compound & symmetry & theory & remark & total energy with respect to the P3m1 configuration with 7% unlike-atom pairs [meV per atom] \\
\hline
ordered WSe$_{0.5}$Te$_{1.5}$ & P$\bar{3}$m1 & MACE-MPA-0 (machine-learned potential) & doubtful: it includes the strain energy of another functional's geometry & -0.179 \\